Calculated properties

When the cleavage of the Si-O bond of SiH(SiH3)2-OH, a cluster model of silicon, by H₂O in aqueous solution (neat H₂O, associative path, 3 added explicit H₂O) is calculated with B3LYP-D4/C-PCM (remark: this method missed its lab check), the Gibbs energy rise at 25 °C (between the two points that set ωB97M-V's barrier) is 103.1 kJ/mol.
When aqueous-phase scission of the tungsten–oxygen bond in WO2(OH)-OWO2OH (a molecular model for WO3) by the HF2⁻ ion (with 4 extra explicit water molecules and 1 M etchant, route where the new group first attaches to the metal) is calculated with B3LYP-D4/C-PCM (remark: this method missed its lab check; the metal has fewer neighbors than in many solids, so may react far more easily than its film; the metal may hold too few waters; ωB97M-V's barriers on metals are below measured ones; forms with a further bridge, which can be much lower, were left out), the Gibbs energy rise at 25 °C (between the two points that set ωB97M-V's barrier) is 36.1 kJ/mol.
We ran B3LYP-D4/C-PCM on aqueous-phase oxidative attack of H2SO5 on the Ge–Ge bond of a Ge(GeH3)2(OH)-GeH3 cluster representing germanium (3 more explicit waters, c(etchant) = 1 mol/L, etchant preassembled, oxidation in one step) (remark: this method missed its lab check; B3LYP-D4 and ωB97M-V disagree, so the saddle may be misplaced; ωB97M-V's barriers for Ge and SiGe are far above those from measured etch rates) and found that its Gibbs energy rise at 25 °C (between the two points that set ωB97M-V's barrier) is 69.7 kJ/mol.
We ran B3LYP-D4/C-PCM on the aqueous oxidation of the Si-Si bond of Si(SiH3)(OH)2-SiH3 (a cluster model of silicon) by H2O2 (6 further explicit waters, etchant at 1 mol/L, multistep oxidation) (remark: this method missed its lab check) and found that its Gibbs energy rise at 25 °C (between the two points that set ωB97M-V's barrier) is 79.8 kJ/mol.
We ran B3LYP-D4/C-PCM on aqueous Si–Si bond cleavage in SiH2(OH)-SiH3 (a cluster model of silicon) by H2O with the assistance of NH3 (3 additional explicit water molecules, 1 M etchant, associative mechanism) (remark: this method missed its lab check) and found that its Gibbs energy rise at 25 °C (between the two points that set ωB97M-V's barrier) is 65.6 kJ/mol.
When Si–C bond cleavage in the low-k organosilicate cluster model Si(OH)2F–CH3 by OH⁻ with N(CH3)4⁺ in aqueous solution (reactants plus 3 explicit H2O, preformed etchant complex conc. 1 M, associative mechanism) is calculated with B3LYP-D4/C-PCM (remark: this method missed its lab check; B3LYP-D4 and ωB97M-V disagree, so the saddle may be misplaced), the Gibbs energy rise at 25 °C (between the two points that set ωB97M-V's barrier) is 162.1 kJ/mol.
When the aqueous cleavage of the Si-O bond of SiF3-OSi(OH)3 (a cluster model of SiO2) by water (4 further explicit waters, in pure water, associative path) is calculated with B3LYP-D4/C-PCM (remark: this method missed its lab check), the Gibbs energy rise at 25 °C (between the two points that set ωB97M-V's barrier) is 29.1 kJ/mol.
We ran B3LYP-D4/C-PCM on the aqueous cleavage of the Si-O bond of SiF3-OSi(OH)3 (a cluster model of SiO2) by acid hydrolysis with H3O⁺ (6 further explicit waters, etchant at 1 mol/L, associative path) (remark: this method missed its lab check; probably too high, as the hydronium must stay beside the bond) and found that its Gibbs energy rise at 25 °C (between the two points that set ωB97M-V's barrier) is 32.9 kJ/mol.
When the aqueous cleavage of the In-O bond of In(OH)2(H2O)-OZn(OH)(H2O)2 (a cluster model of an oxide of In, Ga, Zn or Sn, such as IGZO or ITO) by water (neat H₂O, hydrolytic route, 3 added explicit H₂O) is calculated with B3LYP-D4/C-PCM (remark: this method missed its lab check; the metal has fewer neighbors than in many solids, so may react far more easily than its film; the metal may hold too few waters; ωB97M-V's barriers on metals are below measured ones; forms with a further bridge, which can be much lower, were left out), the Gibbs energy rise at 25 °C (between the two points that set ωB97M-V's barrier) is 43.3 kJ/mol.
We ran B3LYP-D4/C-PCM on the aqueous cleavage of the Ga-N bond of GaF2(H2O)-NHGa(OH)2(H2O) (a cluster model of GaN) by water (3 further explicit waters, in pure water, hydrolysis) (remark: this method missed its lab check; the metal has fewer neighbors than in many solids, so may react far more easily than its film; the metal may hold too few waters; ωB97M-V's barriers on metals are below measured ones; forms with a further bridge, which can be much lower, were left out) and found that its Gibbs energy rise at 25 °C (between the two points that set ωB97M-V's barrier) is 55.7 kJ/mol.
When the cleavage of the Si–N bond of the silicon nitride cluster model Si(OH)3-NHSiH3 by H3PO4 in aqueous solution (6 additional explicit water molecules, 1 M etchant, associative mechanism) is calculated with B3LYP-D4/C-PCM (remark: this method missed its lab check; ωB97M-V's Si-N barriers are far below those from measured etch rates), the Gibbs energy rise at 25 °C (between the two points that set ωB97M-V's barrier) is 36.4 kJ/mol.
We ran B3LYP-D4/C-PCM on the HF-assisted H2O2 oxidation of the Si-Si bond of the Si model cluster SiF3-SiH3 in aqueous solution (+3 explicit H2O, [preassociated etchant] = 1 M, stepwise oxidation) (remark: this method missed its lab check) and found that its Gibbs energy rise at 25 °C (between the two points that set ωB97M-V's barrier) is 45.8 kJ/mol.
We ran B3LYP-D4/C-PCM on the aqueous oxidation of the Ge-H bond of GeH3-H by H2O2 with HF (3 further explicit waters, etchant at 1 mol/L, its parts already together, one-step oxidation) (remark: this method missed its lab check; B3LYP-D4 and ωB97M-V disagree, so the saddle may be misplaced; ωB97M-V's barriers for Ge and SiGe are far above those from measured etch rates) and found that its Gibbs energy rise at 25 °C (between the two points that set ωB97M-V's barrier) is 110.7 kJ/mol.
When aqueous-phase scission of the zirconium–oxygen bond in Zr(OH)3-OZr(OH)3 (a molecular model for ZrO2) by the OH⁻ ion (hydrolysis route, +1 explicit H2O, 1 M etchant) is calculated with B3LYP-D4/C-PCM (remark: this method missed its lab check; the metal has fewer neighbors than in many solids, so may react far more easily than its film; the metal may hold too few waters; with so few waters the barrier may be far off; ωB97M-V's barriers on metals are below measured ones; forms with a further bridge, which can be much lower, were left out), the Gibbs energy rise at 25 °C (between the two points that set ωB97M-V's barrier) is 54.7 kJ/mol.
When the aqueous cleavage of the Ti-N bond of Ti(OOH)(OH)2-NHTi(OH)3 (a cluster model of titanium nitride in peroxide) by HCl (1 M pre-complexed etchant, +3 explicit H2O, new metal-ligand bond forms first) is calculated with B3LYP-D4/C-PCM (remark: this method missed its lab check; rough, as its top isn't a saddle; the metal has fewer neighbors than in many solids, so may react far more easily than its film; the metal may hold too few waters; ωB97M-V's barriers on metals are below measured ones; forms with a further bridge, which can be much lower, were left out), the Gibbs energy rise at 25 °C (between the two points that set ωB97M-V's barrier) is 42.9 kJ/mol.
We ran B3LYP-D4/C-PCM on the aqueous cleavage of the Ge-O bond of Ge(OGeH3)2(OH)-OGeH3 (a cluster model of GeO2) by H2O2 (keeping its O-O bond) (3 further explicit waters, etchant at 1 mol/L, associative path) (remark: this method missed its lab check) and found that its Gibbs energy rise at 25 °C (between the two points that set ωB97M-V's barrier) is 59.6 kJ/mol.